Simulation summary

BaIn2Ga2 (space group I4/mmm), at 4 GPa by HSEsol+SOC -> density of states within about 0.2 eV of the Fermi level 0.175 states/eV per atom
ScPb (space group #63) by PET-MAD-S 1.6 (machine-learned potential) -> volume 25.3 Å³ per atom